## bare Ir(111), band of the skeletal bend at N bonded to two C and two Ir (mixed with the rock of CH3 bonded to N; the highest in wavenumber of 3 such; one mode per cell) at the reacting site after the step Ti(NMe2)4 → Ti(NMe2)3* + NMe2*, 1.0 nm² cell
GGA-PBEsol results
remark: such values missed their lab check in r2SCAN+rVV10; the product may have lower forms
harmonic normal-mode frequency: 515 cm-1

## germanium (100)-(2×1) surface with one SH group and one hydrogen atom per dimer and the groups lined up on one side of the row, band of the bend of SH bonded to Ge (one mode per cell) at the reacting site after the step S-H* + MoO2Cl2 → S-MoO2Cl* + HCl, 1.3 nm² cell
r²SCAN+rVV10 results
remark: the product may have lower forms
harmonic normal-mode frequency: 739 cm-1
harmonic frequency of the deuterated isotopologue (D replacing H): 538 cm-1

## 3C-SiC in F-43m, C antisite on the Si site paired with a H interstitial, 3C polytype, charge 0, C3v symmetry, local vibrational mode: the 2nd highest of 5, a bend or wag of H across its bond to C, 2-fold degenerate
r²SCAN results
remark: may lie within the host's longitudinal optical band
mode frequency (harmonic): 1003 cm-1
vibrational frequency in the harmonic approximation with the defect's C labelled as ¹³C rather than ¹²C: 1002 cm-1

## Si(001)-2×1 with adsorbed H on all spectator sites, band of the twist of GeH2 bonded to two Ge (one mode per cell) at the reacting site after the step Ge2H6(g) → Ge2H5* + H* (at the two atoms of one dimer (bare Ge and bare Ge)), 2.4 nm² cell
rev-vdW-DF2 results
remark: the product may have lower forms
harmonic normal-mode frequency: 601 cm-1